Calculated properties

Task: estimate the r²SCAN + spin-orbit coupling result for AgPa2NbO8 (I-4).
Answer: valence-band spin splitting 25 meV, spin-splitting parameter α of the valence band 0.17 eV Å and conduction-band spin splitting 36 meV

Task: estimate the r²SCAN + spin-orbit coupling result for hexagonal Sr2(NO3)(OH)3 (P-62m).
Answer: valence-band spin splitting 0.00 meV and conduction-band spin splitting 0.00 meV